First-principles data

transition state of the gas-phase reaction Hf(CH3O)3Cp + Si(OH)2(OSiH3)2 → Hf(OSi(OH)(OSiH3)2)(CH3O)3 + CpH, singlet path; second reactant: a molecular model of a geminal silanol; surface modeled: silica by ωB97X-D3(BJ) => imaginary frequency magnitude 1239 1/cm, Hirshfeld partial charge summed over the first reactant's atoms 0.09 e
transition structure for Mo(NH2)(OH)Cl4 formation by gas-phase addition of NH3 to MoOCl4, on the S = 0 spin surface by ωB97X-D3(BJ) => imaginary frequency magnitude 1010 1/cm, Hirshfeld partial charge summed over the first reactant's atoms -0.08 e
transition state for formation of SiH3SiH2I and HI from SiH2I2 and SiH4 by homogeneous vapor-phase silylation, on the S = 0 spin surface by ωB97X-D3(BJ) => imaginary frequency magnitude 697 1/cm, r_Si–H (extra reactant–reactant bond) 1.65 Å, bond order (Mayer) of the additional Si···H bonding interaction between the reactants 0.34, Hirshfeld partial charge summed over the first reactant's atoms -0.19 e
transition state of the gas-phase protolysis Cu(acac)2 + N2H4 → Cu(NH2NH)(acac) + Hacac, doublet path; Hacac: acetylacetone (enol), acac: acetylacetonate by ωB97X-D3(BJ) => imaginary frequency magnitude 399 1/cm, Hirshfeld partial charge summed over the first reactant's atoms -0.12 e, N_α − N_β on the first reactant fragment 0.66
transition structure for W(CH3O)(OH)F4 formation by gas-phase addition of CH3OH to WOF4, on the S = 0 spin surface by ωB97X-V => imaginary frequency magnitude 1441 1/cm, Hirshfeld partial charge summed over the first reactant's atoms -0.12 e
transition state for the gas-phase abstraction reaction TiF4 + CH3 → TiF3 + CH3F, on the S = 1/2 spin surface by ωB97X-D3(BJ) => imaginary frequency magnitude 1093 1/cm, r_Ti–C (extra reactant–reactant bond) 3.33 Å, bond order (Mayer) of the additional Ti···C bonding interaction between the reactants 0.33, Hirshfeld partial charge summed over the first reactant's atoms -0.23 e, N_α − N_β on the first reactant fragment 0.54
the transition state of the gas-phase ligand exchange Ru(C2H5)Cp(CO)2 + AlH(CH3)2 → RuHCp(CO)2 + Al(C2H5)(CH3)2, singlet path by ωB97X-D3(BJ) => imaginary frequency magnitude 402 1/cm, r_Ru–Al (extra reactant–reactant bond) 2.93 Å, bond order (Mayer) of the additional Ru···Al bonding interaction between the reactants 0.20, Hirshfeld partial charge summed over the first reactant's atoms 0.36 e
transition state for formation of Mo(SiCl3)Cl3 and HCl from MoCl4 and SiHCl3 by homogeneous vapor-phase silylation, triplet pathway by ωB97X-V => imaginary frequency magnitude 841 1/cm, r_Mo–H (extra reactant–reactant bond) 1.84 Å, bond order (Mayer) of the additional Mo···H bonding interaction between the reactants 0.30, Hirshfeld partial charge summed over the first reactant's atoms -0.10 e, N_α − N_β on the first reactant fragment 1.97
saddle point of the gas-phase IrF6 + (CH3)3CNH2 → Ir((CH3)3CNH)F5 + HF protolysis step, quartet path by ωB97X-D3(BJ) => imaginary frequency magnitude 210 1/cm, Hirshfeld partial charge summed over the first reactant's atoms -0.40 e, N_α − N_β on the first reactant fragment 2.04
MoO2Br2 + Si(CH3)(OSiH3)3 → MoO2(CH3)Br + SiBr(OSiH3)3 transition state (gas phase), singlet path; second reactant: a molecular model of a methyl; surface modeled: a low-k organosilicate by ωB97X-V (remark: another of the model's groups binds in the highest saddle, which may lie too low) => imaginary frequency magnitude 150 1/cm, r_Mo–Si (extra reactant–reactant bond) 2.95 Å, bond order (Mayer) of the additional Mo···Si bonding interaction between the reactants 0.15, r_Mo–O (extra reactant–reactant bond) 2.34 Å, bond order (Mayer) of the additional Mo···O bonding interaction between the reactants 0.18, Hirshfeld partial charge summed over the first reactant's atoms 0.02 e
RhH(CO)4 + SiH2Cl2 → RhCl(CO)4 + SiH3Cl TS (ligand exchange, gas phase), on the S = 0 spin surface by ωB97X-D3(BJ) => imaginary frequency magnitude 91 1/cm, r_Rh–Si (extra reactant–reactant bond) 3.10 Å, bond order (Mayer) of the additional Rh···Si bonding interaction between the reactants 0.12, Hirshfeld partial charge summed over the first reactant's atoms 0.57 e
transition state of the gas-phase ligand exchange Ru(Me-amd)2(CO)2 + BH3 → RuH(Me-amd)(CO)2 + BH2N(C(CH3)(NCH3))(CH3), singlet path, step 1 of 2; Me-amd: N,N'-dimethylacetamidinate by ωB97X-D3(BJ) => imaginary frequency magnitude 220 1/cm, Hirshfeld partial charge summed over the first reactant's atoms 0.41 e